r2SCAN gives the (112) surface of orthorhombic Ba1 Ni1 Zn2 (Cmcm, orthorhombic) (no spin) a surface energy of 0.74 J m-2.
G0W0 from r²SCAN (with r²SCAN's spin-orbit coupling added) gives Na3TlF6 (P21/c) a computed minimum direct band gap (G0W0+SOC) of 7.59 eV and a computed energy of the minimum direct gap above E$_g$ in G₀W₀ with SO coupling of 0.00 eV.
PBEsol+DMFT at 600 K with a fixed double counting, paramagnetic predicts that monoclinic Cr3 Ir7 (C2/m, monoclinic) has a DMFT bandgap E$_g$ in the PM phase of 0.0 eV, a mass renormalisation factor within DMFT of 1.89, a DMFT electronic specific heat coefficient per formula unit of 52.9 mJ/(mol K²), a largest DMFT instantaneous local moment m$_{inst}$ along the spin quantisation axis of 2.38 μ_B and a largest persistent on-site moment along one axis in the paramagnetic DMFT solution of 1.21 μ_B.
derived from the RPA on the spins' coupling (on r²SCAN+U's orbitals) predicts that MgMnO3 (R-3) has a RPA energy of the ferromagnetic state relative to the most stable antiparallel order of 5 meV per magnetic atom.
r²SCAN+U gives monoclinic Co1 O6 Si2 Zn1 (C2/c, monoclinic) a G-modulus of 58 GPa and a modulus of elasticity in tension of 147 GPa.
PBEsol gives the (105) surface of CaNi2Ge2 (I4/mmm) (no spin) a surface energy of 1.23 J m-2.
r2SCAN predicts that tetragonal Pt8 V1 (I4/mmm, tetragonal) (remark: the magnetic order is undecided) has a net magnetic moment μ of 0.02 Bohr magnetons per atom.
r2SCAN gives hexagonal Ni1 Sn1 Y1 (P$\bar{6}$2m, hexagonal) a density ρ of 7.42 g/cc, a formation energy ΔE$_{cp}$ relative to the most competing phases of 25 meV atom⁻¹, an atomisation energy per atom of 4.68 eV/atom and an electronic density of states at the Fermi level N(E$_F$) of 0.36 per eV per atom.
r²SCAN+rVV10 gives NaAsTe2 (C2/c) a ΔE$_f$ of -0.42 eV/atom.
r2SCAN gives the (11$\bar{2}$0) surface of rhombohedral ordered ZnTe$_{0.25}$Se$_{0.75}$ (R3m, rhombohedral) a valence band maximum below the vacuum level of 5.67 eV.
HSE06 predicts that HgTeO3 (P-1) has a computed minimum direct band gap of 3.82 eV.
r²SCAN+DMFT at 600 K with a fixed double counting, paramagnetic gives Y3Ni2Zn9 (Immm) (double counting: fixed, bands: r2scan, kelvin: 600) a DMFT bandgap E$_g$ in the PM phase of 0.0 eV, a mass renormalisation factor within DMFT of 1.05, a DMFT electronic specific heat coefficient per formula unit of 22.8 mJ/(mol K²), a largest persistent on-site moment along one axis in the paramagnetic DMFT solution of 0.05 μ_B and a largest DMFT instantaneous local moment m$_{inst}$ along the spin quantisation axis of 0.93 μ_B.